First-principles data

compound & symmetry & system & functional & density of states within about 0.4 eV of the Fermi energy [states/eV per atom] \\
\hline
W$_{2}$N$_{3}$ & Cm & Mn on the W site (site 1 of 3), 1 in every 12 substituted & HSE & 0.173 \\
Mg$_{19}$Sn$_{2}$In$_{3}$ & P1 & intermediate pair & TM & 0.441 \\